Q: What does r2SCAN give for K₂MnGeF₆ in R3̄?
A: The m_h* (harmonic average over directions) is 0.801 m₀ and the maximum site-projected spin moment is 4.583 Bohr magnetons.

Q: What does PBEsol give for LiBaCoH₆ in F4̄3m?
A: The effective mass of electrons is 0.89 m₀.

Task: estimate the PBEsol result for MoCo₅ in Cmmm (in the unit cell of FeCo₅).
Answer: polycrystalline longitudinal sound velocity 6.679 km s⁻¹, polycrystalline shear wave velocity 3.743 km s⁻¹ and Debye temperature (elastic) 565.2 K

Q: What does HSE06 give for KTi₂F₇ in Cmmm?
A: The maximum site-projected spin moment is 0.803 Bohr magnetons.

Task: estimate the HSE06 result for Fe₄Pt₆CoNi in P4/mmm (under an applied pressure of 4 GPa).
Answer: theoretical E_gap 0.0 eV

Q: What does HSE06 give for ordered PbS₀.₂₅Se₀.₂₅Te₀.₅ in P2/m?
A: The cell volume per atom is 31 Å3/atom.

Q: What does PBEsol+DMFT give for Ru₄CoAu₄ in I4/mmm (-2.4% isotropic strain within the (100) plane)?
A: The long-time d-shell moment in the paramagnet (maximum over sites) is 1.501 Bohr magnetons, the maximum short-time (τ = 0) d-shell moment is 1.832 Bohr magnetons and the ratio of the quasiparticle effective mass to the band mass is 2.050.

Q: What does r2SCAN+SOC give for kotulskite (PdTe) in P63/mmc (+2.25% shear strain between [1-100] and [0001])?
A: The DOS near E_F (about ±0.2 eV) is 0.492 states/eV per atom, the average band velocity magnitude at E_F is 5.503 10⁵ m/s, the strain energy per atom is 0.513 meV atom⁻¹ and the τ is 0.399 GPa.